First-principles data

Cu in Fm-3m, no. 225, foreign Ru atom on the (100) crystal face, unreconstructed vicinal (9 -1 1) surface, steps along [011], terrace width 11.4 Å, one Ru per 7.6 Å of step length, Ru substituting for a surface-layer Cu atom at the foot of the step
functional: PBEsol
remark: converged only to about 0.04 eV
ΔΦ relative to the clean surface: 0.11 eV